Simulation summary

## (101)-oriented BiAuCl$_6$ surface (space group P$\bar{1}$), Cl termination above Cl and 4 Cl
r²SCAN+rVV10 results
surface energy: 0.2 J/m2

## (01$\bar{1}$)-oriented C$_2$H$_7$GdO$_8$S surface (space group P$\bar{1}$), O termination above H
r²SCAN+rVV10 results
surface energy: 0.4 J/m2

## (11$\bar{2}$0)-oriented 2H-BaMnO$_3$ surface (space group P6$_3$/mmc), O termination above BaMnO
r²SCAN+U results
surface energy: 1.0 J/m2

## (100)-oriented OsSbS surface (space group P2$_1$/c), Sb termination above Os
r2SCAN results
surface energy: 1.4 J/m2

## (11$\bar{2}$0)-oriented BaAg$_2$MgV$_2$O$_8$ surface (space group P$\bar{3}$), a half layer of O termination above a half layer of O and O
r2SCAN results
surface energy: 0.8 J/m2

## La4Cu3MoO12 (space group P21/m), (100) surface, ending in O over Cu, MoO4 and 2 O
r2SCAN results
surface energy: 0.7 J/m2

## (103)-oriented HoZrSb surface (space group I4/mmm), a half layer of Zr termination above Sb
r²SCAN+rVV10 results
surface energy: 1.6 J/m2

## (100)-oriented Pb$_3$(PO$_4$)$_2$ surface (space group C2/c), a half layer of Pb termination above O
r2SCAN results
surface energy: 0.3 J/m2

## (10$\bar{1}$0)-oriented Na$_2$OsO$_4$ surface (space group P$\bar{6}$2m), O termination above O and NaOs
r2SCAN results
surface energy: 0.5 J/m2

## (001)-oriented Sr$_2$CaSnTe$_4$ surface (space group P2/m), a half layer of SrSn termination above 2 Te
r²SCAN+rVV10 results
surface energy: 0.7 J/m2

## (010)-oriented Cr$_2$C surface (space group Pbcn), C termination above 2 Cr
r2SCAN results
surface energy: 2.7 J/m2

## (10$\bar{1}$1)-oriented NiMnSe$_2$ surface (space group P$\bar{3}$m1), a half layer of Ni termination above Se
r2SCAN results
surface energy: 0.6 J/m2